According to HISS, a Sc$_{3}$Cu(001) slab (space group Pnma) (t$_{film}$ = 9.0 Å) (remark: doubtful: it includes the strain energy of another functional's geometry) has a surface energy of 1.8 J/m².

At the HSE06 level, the (110) surface of Rb2LiAlH6 (space group Fm-3m) (11.3 Å film) shows a surface energy of 0.3 J/m².

At the r²SCAN level, a Tc$_{2}$P$_{3}$(100) slab (space group C2/m) (t$_{film}$ = 20.4 Å) shows a surface energy of 1.3 J/m².

At the r2SCAN+rVV10 level, a NbNi$_{2}$Al$_{5}$(100) slab (space group I4/mmm) (t$_{film}$ = 5.9 Å) (remark: doubtful: it includes the strain energy of another functional's geometry) shows a surface energy of 2.1 J/m².

At the r2SCAN+SOC level, the (11-20) surface of Zr2GaN (space group R3m) (8.1 Å film) (remark: doubtful: it includes the strain energy of another functional's geometry) shows a surface energy of 1.8 J/m².

At the r2SCAN+SOC level, a ZrAuIn(110) slab (space group F$\bar{4}$3m) (t$_{film}$ = 6.8 Å) (remark: doubtful: it includes the strain energy of another functional's geometry) shows a surface energy of 1.8 J/m².

According to HISS, the (001) surface of RhNbO4 (space group P2/c) (7.7 Å film) (remark: doubtful: it includes the strain energy of another functional's geometry) has a surface energy of 1.7 J/m².

At the SevenNet-0 (machine-learned potential) level, the (11-20) surface of KTlO2 (space group R-3m) (3.4 Å film) shows a surface energy of 0.4 J/m².

According to r2SCAN+rVV10, a Ti$_{4}$Co$_{5}$Ag(110) slab (space group P4/mmm) (t$_{film}$ = 6.3 Å) (remark: doubtful: it includes the strain energy of another functional's geometry) has a surface energy of 2.3 J/m².

According to HSE03, an In$_{3}$Te(110) slab (space group P4/mmm) (t$_{film}$ = 13.9 Å) (remark: doubtful: it includes the strain energy of another functional's geometry) has a surface energy of 0.3 J/m².

According to SOGGA, a SrNiIn$_{4}$(110) slab (space group Cmcm) (t$_{film}$ = 12.9 Å) (remark: doubtful: it includes the strain energy of another functional's geometry) has a surface energy of 1.0 J/m².

At the vdW-DF-cx level, a BaLa$_{3}$(110) slab (space group P4/mmm) (t$_{film}$ = 10.5 Å) (remark: doubtful: it includes the strain energy of another functional's geometry) shows a surface energy of 0.9 J/m².

At the HISS level, a MgRu$_{2}$Al$_{3}$(101) slab (space group P4/mmm) (t$_{film}$ = 11.7 Å) (remark: doubtful: it includes the strain energy of another functional's geometry) shows a surface energy of 2.4 J/m².

At the LDA level, an ordered In$_{0.5}$Ga$_{0.5}$N(010) slab (space group Pmc2$_{1}$) (t$_{film}$ = 11.6 Å) (remark: doubtful: it includes the strain energy of another functional's geometry) shows a surface energy of 1.7 J/m².

According to r²SCAN, a Rh$_{2}$Pt(100) slab (space group Pnma) (t$_{film}$ = 8.1 Å) has a surface energy of 2.5 J/m².

According to r²SCAN, a Li$_{2}$TiN$_{2}$(11$\bar{2}$0) slab (space group P$\bar{3}$m1) (t$_{film}$ = 4.6 Å) has a surface energy of 2.1 J/m².

At the PBEsol level, a Pd$_{3}$Ni$_{7}$(110) slab (space group C2/m) (t$_{film}$ = 10.4 Å) shows a surface energy of 2.4 J/m².

According to HSE06, the (0001) surface of Mg6In8Ga (space group R-3) (12.2 Å film) (remark: doubtful: it includes the strain energy of another functional's geometry) has a surface energy of 0.4 J/m².

According to r²SCAN, a PdAu$_{3}$Sn$_{6}$(11$\bar{2}$0) slab (space group P3m1) (t$_{film}$ = 9.0 Å) has a surface energy of 0.6 J/m².

According to MACE-MPA-0 (machine-learned potential), a Zr$_{5}$S$_{2}$(001) slab (space group C2/c) (t$_{film}$ = 12.7 Å) has a surface energy of 1.4 J/m².

According to PBEsol, a Cr$_{4}$Fe$_{5}$(110) slab (space group I4/mmm) (t$_{film}$ = 11.8 Å) has a surface energy of 3.4 J/m².

According to r²SCAN, an Ag$_{2}$ZnF$_{5}$(010) slab (space group Cmcm) (t$_{film}$ = 10.8 Å) has a surface energy of 0.2 J/m².

At the PBEsol level, a BaZnIn(010) slab (space group C2/m) (t$_{film}$ = 7.5 Å) shows a surface energy of 0.7 J/m².

At the r²SCAN level, a HfFeRhAl(110) slab (space group F$\bar{4}$3m) (t$_{film}$ = 8.6 Å) (remark: doubtful: it includes the strain energy of another functional's geometry) shows a surface energy of 2.2 J/m².